Simulation summary

| Crystal | Case | Functional | Remark | log10(k_∞/cm³ molecule⁻¹ s⁻¹) at 100 °C | log10(k_∞/cm³ molecule⁻¹ s⁻¹) at 200 °C | log10(k_∞/cm³ molecule⁻¹ s⁻¹) at 300 °C | log10(k_∞/cm³ molecule⁻¹ s⁻¹) at 400 °C |
|---|---|---|---|---|---|---|---|
| the gas-phase silylation MoBr4 + SiH2Cl2 → Mo(SiHCl2)Br3 + HBr | - | transition-state theory with Eckart tunneling on PBE0-D3(BJ)//ωB97X-D3(BJ) (ωB97X-V for some structures) | not checked against measurements | -29.7 | -26.4 | -24.2 | -22.6 |
| gas-phase protolysis Pt(CH3)3Cp + HBr → Pt(CH3)2CpBr + CH4 | - | transition-state theory with Eckart tunneling on ωB97M-V//ωB97X-D3(BJ) | this method missed its lab check on rates | -28.5 | -25.5 | -23.4 | -22.0 |
| gas-phase silylation Rh(MeCp)(chd) + SiH4 → Rh(SiH3)(chd) + MeCpH | MeCpH: 1-methylcyclopentadiene, chd: 1,3-cyclohexadiene | transition-state theory with Eckart tunneling on ωB97M-V//ωB97X-D3(BJ) | not checked against measurements; part of the path wasn't followed, so the barrier may be higher; a far lower saddle may exist; another path may be far faster | -33.3 | -28.0 | -25.3 | -23.4 |
| SiH2Cl2 + CH3CH2OH → SiHCl2OCH2CH3 + H2 (gas-phase protonolysis) | - | transition-state theory with Eckart tunneling on ωB97M-V//ωB97X-D3(BJ) | this method missed its lab check on rates | -29.2 | -26.3 | -24.4 | -22.9 |
| abstraction reaction Al(CH3)3 + CF3 → Al(CH2)(CH3)2 + CHF3 in the gas phase | - | transition-state theory with Eckart tunneling on PW6B95-D3(BJ)//ωB97X-D3(BJ) | - | -17.5 | -16.9 | -16.5 | -16.1 |
| gas-phase abstraction MoH2(EtCp)2 + OH → MoH2(cyclo[C(CHCH3)CHCHCHCH])(EtCp) + H2O | - | transition-state theory with Eckart tunneling on PW6B95-D3(BJ)//ωB97X-D3(BJ) | not checked against measurements; overstated, as the saddle lies below the reactants | -9.3 | -9.3 | -9.5 | -9.9 |
| the gas-phase protolysis Nb(CH3)3Cl2 + HCOOH → Nb(HCOO)(CH3)3Cl + HCl | - | transition-state theory with Eckart tunneling on r²SCAN-D4//ωB97X-D3(BJ) | the same calculation in ωB97M-V missed its lab check on rates | -15.1 | -15.1 | -15.0 | -14.9 |
| GeCl4 + CH3CH2OH → GeCl3OCH2CH3 + HCl (gas-phase protonolysis) | - | transition-state theory with Eckart tunneling on PBE0-D3(BJ)//ωB97X-D3(BJ) | the same calculation in ωB97M-V missed its lab check on rates | -23.0 | -21.2 | -20.0 | -19.2 |
| gas-phase oxidative-addition pathway from RhCl(CO)2 + GeH4 to RhH(GeH3)Cl(CO)2 | - | transition-state theory with Eckart tunneling on PBE0-D3(BJ)//ωB97X-D3(BJ) | the same calculation in ωB97M-V missed its lab check on rates; in ωB97M-V at 300 °C it's limited by collisions, so only an upper bound; overstated, as the saddle lies below the reactants; may be far slower at low pressure | -9.5 | -9.5 | -9.4 | -9.5 |
| (MeCp)Rh(chd) + N2H4 gas-phase protolysis to Rh(NH2NH)(chd) + MeCpH | MeCpH: 1-methylcyclopentadiene, chd: 1,3-cyclohexadiene | transition-state theory with Eckart tunneling on r²SCAN-D4//ωB97X-D3(BJ) | the same calculation in ωB97M-V missed its lab check on rates | -31.3 | -27.8 | -25.5 | -23.8 |
| gas-phase protolysis Sb(N(CH3)2)3 + N2H4 → Sb(N(CH3)2)2(NH2NH) + HN(CH3)2 | - | transition-state theory with Eckart tunneling on r²SCAN-D4//ωB97X-D3(BJ) | the same calculation in ωB97M-V missed its lab check on rates; part of the path wasn't followed, so the barrier may be higher | -21.6 | -20.2 | -19.2 | -18.5 |
| gas-phase reaction HfCp2Cl2 + cyclo[CH2SiH2CH2SiH2] → Hf(CH2SiH2CH2SiH2Cl)Cp2Cl | second reactant: a molecular model of a carbosilane ring of two Si; surface modeled: a low-k organosilicate | transition-state theory with Eckart tunneling on PBE0-D3(BJ)//ωB97X-D3(BJ) | not checked against measurements; another of the model's groups binds in the highest saddle, which may lie too low | -33.6 | -29.9 | -27.5 | -25.8 |
| the gas-phase ligand exchange NbH2F3 + SiH4 → NbH3F2 + SiH3F | - | transition-state theory with Eckart tunneling on PW6B95-D3(BJ)//ωB97X-D3(BJ) | not checked against measurements | -18.2 | -17.2 | -16.5 | -15.9 |
| Cu(Me-amd)(g) + H(g) → Cu(CH3NC(CH2)NCH3)(g) + H2(g) | Me-amd: N,N'-dimethylacetamidinate | transition-state theory with Eckart tunneling on r²SCAN-D4//ωB97X-D3(BJ) | not checked against measurements | -11.2 | -11.2 | -11.1 | -11.0 |
| insertion Nb(CH3)3Cl2(g) + SiCl2(g) → Nb(SiCl2CH3)(CH3)2Cl2(g) | - | transition-state theory with Eckart tunneling on CCSD(T)//ωB97X-D3(BJ) | the same calculation in ωB97M-V missed its lab check on rates; a lower saddle may exist; may be far slower at low pressure; its basis overbinds saddles with such heavy atoms, so the barrier is probably too low | -17.0 | -16.5 | -16.2 | -15.9 |
| gas-phase ligand-exchange reaction SiBr4 + Al(C2H5)3 → SiBr3CH2CH3 + Al(C2H5)2Br | - | transition-state theory with Eckart tunneling on ωB97M-V//ωB97X-D3(BJ) | not checked against measurements | -26.9 | -24.6 | -23.0 | -21.9 |
| gas-phase reaction HfI4 + Si(OH)(CH3)(OSiH3)2 → Hf(OSi(CH3)(OSiH3)2)I3 + HI | second reactant: a molecular model of a silanol beside a methyl; surface modeled: a low-k organosilicate | transition-state theory with Eckart tunneling on r²SCAN-D4//ωB97X-D3(BJ) | not checked against measurements; another of the model's groups binds in the highest saddle, which may lie too low; overstated, as the saddle lies below the reactants | -15.6 | -15.9 | -16.1 | -16.1 |
| gas-phase oxidative addition Rh(C2H4)(acac) + CH3OH → RhH(C2H4)(CH3O)(acac), acac = pentane-2,4-dionate | acac: acetylacetonate | transition-state theory with Eckart tunneling on PBE0-D3(BJ)//ωB97X-D3(BJ) | the same calculation in ωB97M-V missed its lab check on rates; may be far slower at low pressure | -15.9 | -15.7 | -15.5 | -15.3 |
| AlH(CH3)2 + (CH3)3CNH2 → Al((CH3)3CNH)(CH3)2 + H2 (protonolysis, gas phase) | - | transition-state theory with Eckart tunneling on CCSD(T)//ωB97X-D3(BJ) | the same calculation in ωB97M-V missed its lab check on rates | -15.9 | -15.8 | -15.7 | -15.5 |
| gas-phase ligand exchange Ti(CH3)2Cp2 + BH3 → TiH(CH3)Cp2 + BH2CH3 | - | transition-state theory with Eckart tunneling on PW6B95-D3(BJ)//ωB97X-D3(BJ) | not checked against measurements; overstated, as the saddle lies below the reactants | -12.7 | -12.9 | -13.0 | -13.1 |
| Sb(N(CH3)2)2(SiH3) + HN(CH3)2 product channel of the gas-phase Sb(N(CH3)2)3 + SiH4 reaction | - | transition-state theory with Eckart tunneling on r²SCAN-D4//ωB97X-D3(BJ) | not checked against measurements | -27.3 | -24.2 | -22.2 | -20.7 |
| gas-phase ligand-exchange reaction MoOCl4 + In(CH3)3 → MoO(CH3)Cl3 + In(CH3)2Cl | - | transition-state theory with Eckart tunneling on PW6B95-D3(BJ)//ωB97X-D3(BJ) | not checked against measurements; part of the path wasn't followed, so the barrier may be higher; overstated, as the saddle lies below the reactants | -13.8 | -14.3 | -14.6 | -14.7 |
| Mo(CH2CHCH2)4 + HI → Mo(CH2CHCH2)3I + CH3CHCH2 (gas-phase protonolysis) | - | transition-state theory with Eckart tunneling on r²SCAN-D4//ωB97X-D3(BJ) | the same calculation in ωB97M-V missed its lab check on rates | -16.7 | -15.9 | -15.4 | -15.0 |
| gas-phase ligand-exchange reaction NbI5 + SiCl4 → NbClI4 + SiCl3I | - | transition-state theory with Eckart tunneling on ωB97M-V//ωB97X-D3(BJ) | not checked against measurements | -29.7 | -26.7 | -24.8 | -23.4 |